DFT results

AsNiTi(001) in Pnma, No. 62, t$_{film}$ = 10.6 Å
functional: PBEsol+DMFT
largest lasting moment of a d shell in the paramagnet: 0.644 μB
largest instantaneous moment of a d shell: 1.728 μB
mass enhancement of the quasiparticles: 1.466

SrLa4Se5 in I4/mmm, (110) surface, 12.1 Å film
functional: r2SCAN meta-GGA
work function: 2.3 eV

Ag$_3$CsF$_6$ in P1, No. 1, neutral silver self-interstitial (Ag$_{i}$), 30-atom simulation cell
functional: r2SCAN meta-GGA
remark: doubtful: the moment doesn't fit the electron count, so bands are partly filled on this k-mesh
net spin moment of the cell: 2.691 μB
largest spin moment on one atom: 0.512 μB

Br$_3$CsPd in C2/m, No. 12
functional: PET-OMat-S (machine-learned potential)
bulk modulus: 6 GPa

Al$_3$Ga$_3$N$_5$P in Pm, No. 6
functional: r²SCAN0
computed widest gap near the Fermi level: 1.575 eV
computed gap between filled and empty levels: 1.575 eV

Ge$_3$La in R$\bar{3}$m, No. 166, neutral germanium vacancy (V$_{Ge}$) (12-fold site), Ge-rich case, periodic cell with 48 atoms
functional: PET-MAD-S 1.6 (machine-learned potential)
defect formation energy: -0.1 eV

Nb3WMo2Co7 in R3m
functional: DFT (PBEsol)
lattice constant a: 4.746 Å
lattice constant c: 25.44 Å

O$_6$Ta$_2$Zn in P4$_2$/mnm, No. 136, tellurium replacing tantalum (Te$_{Ta}$), 1 in every 8 substituted
functional: r2SCAN meta-GGA
computed widest gap near the Fermi level: 1.625 eV
computed gap between filled and empty levels: 0.000 eV
experiment: undoped O6Ta2Zn (Pbcn): band gap 4.36 eV

SSe$_5$Zn$_6$ in Pmm2, No. 25, arsenic replacing selenium (As$_{Se}$) (site 2 of 3), 1 in every 10 substituted
functional: TM
computed widest gap near the Fermi level: 1.187 eV
computed gap between filled and empty levels: 0.000 eV

AuCsPRb in P2$_1$/m, No. 11, barium replacing rubidium (Ba$_{Rb}$), 1 in every 8 substituted
functional: HSE06 hybrid DFT
computed widest gap near the Fermi level: 1.216 eV
computed gap between filled and empty levels: 0.000 eV

Bi$_2$Sr$_3$(0001) in R$\bar{3}$c, No. 167, t$_{film}$ = 10.8 Å
functional: DFT (PBEsol)
surface energy: 0.4 J/m²

Co$_6$NiTi$_5$(001) in Immm, No. 71, t$_{film}$ = 17.8 Å
functional: r²SCAN+rVV10
remark: doubtful: it includes the strain energy of another functional's geometry
surface energy: 2.7 J/m²

Cl$_3$N$_3$Ti in P$\bar{1}$, No. 2, oxygen replacing chlorine (O$_{Cl}$) (site 3 of 3), with 16.7% oxygen
functional: DFT-LDA
net spin moment of the cell: 0.997 μB
largest spin moment on one atom: 0.249 μB

Y5Bi4Te in I4/m, (100) surface, 9.8 Å film
functional: HSE06 hybrid DFT
computed band gap: 0.0 eV

Nb2VMo in F-43m, (110) surface, 8.9 Å film
functional: PET-OMat-S (machine-learned potential)
surface energy: 2.2 J/m²

Fe14CoGe in Cmmm
functional: DFT (PBEsol)
lattice constant a: 5.650 Å
lattice constant b: 7.911 Å
lattice constant c: 7.910 Å